LiMgMoF₆ (P3̄1c, trigonal)
functional: r2SCAN+U shifted to the HSE06 gap
direct optical absorption onset E_onset at 1 μm⁻¹: 4.72 eV
calculated offset of the absorption onset above the band gap: 0.09 eV
direct optical absorption onset E_onset at 10 μm⁻¹: 7.56 eV
direct contribution to the absorption coefficient at 589 nm: 0.00 per μm
limiting efficiency of a 0.5-micrometre-thick solar cell based on the direct absorption spectrum: 0.0 %